Simulation summary

Ni2Al3 (P-3m1), interstitial Br, Br takes a site of Ni and pushes that atom out, under 1 bar each of HBr and H2, if no compound forms by r2SCAN+rVV10 on rescaled r2SCAN geometries (remark: not checked against measurements; the lowest interstitial has a host atom off its site, which may take a high barrier to reach) => log10 of the solubility in Br atoms per host atom (100 °C) -55.1, log10 of the solubility in Br atoms per host atom (400 °C) -32.6, log10 of the solubility in Br atoms per host atom (800 °C) -22.1